Simulation summary

optB88-vdW//rev-vdW-DF2 run on (CH3)2NNH2(ads) → CH3N(CH2)NH2(ads) + H(ads) on Me-amd-precovered (3.1 nm⁻²) Ru(0001), 1.59 nm² cell, Me-amd: N,N'-dimethylacetamidinate (remark: the same calculation in rev-vdW-DF2 missed its lab check on clean surfaces' barriers) finished: activation barrier from the adsorbed reactant = 0.67 eV
rev-vdW-DF2 run on reaction Ir(hfac)(CO)2* → Ir(CO)2* + hfac* on Ir(111) precovered with 5.0 O per nm², 1.61 nm² cell, hfac: hexafluoroacetylacetonate (remark: this method missed its lab check on clean surfaces' barriers; the barrier may be far too high, as the path may not begin at the reactant's lowest pose; DFT didn't follow the whole path) finished: activation barrier from the adsorbed reactant = 1.43 eV, energy of the transition state relative to the gas-phase reactant = -0.96 eV
r2SCAN+rVV10//rev-vdW-DF2 run on reaction Rh(cod)(Cp)* → Rh(cyclo[CH2CH2CHCHCH2CHCHCH])(Cp)* + H* on Rh(211) precovered with 11.2 H per nm², 1.78 nm² cell, cod: 1,5-cyclooctadiene (remark: the same calculation in rev-vdW-DF2 missed its lab check on clean surfaces' barriers; an adsorbate's ring lies on the surface, and has nearly left its metal; the barrier may be too high, as the path starts above the reactants' lowest state; the slab's lower magnetic state isn't used) finished: activation barrier from the adsorbed reactant = 0.52 eV